## bare Cu(111) surface against an AlN(0001) surface with mixed NH2/NH3 termination, three NH2 for every NH3 on the top Al atoms, initial uptake of tetrakis(tert-butoxo)hafnium with no inhibitor, precursor supplied at 10 Pa
transition-state theory on r2SCAN+rVV10 (no better than guessing on published processes) results
remark: this method missed its lab check on sticking probabilities; first steps on ideal surfaces, not a film's selectivity; the limits are for a further step that takes 1 s or no time; this approach missed its lab check on selectivity
minimum log10 ratio of the uptake rate on Cu(111) to that on AlN at 350 °C: 7.3
upper bound for the uptake rate on Cu(111) relative to that on AlN, as log10, at 350 °C: 11.0